MS2 predicts that PbTiTe$_3$ (Amm2) has a computed band gap of 0.00 eV.

PBE+D3(BJ) gives GeS$_2$ (I-42d) (+2% uniaxial strain parallel to [110]) a computed band gap of 2.56 eV. In experiments on unstrained GeS2 (amorphous), the optical gap is 3.07 eV.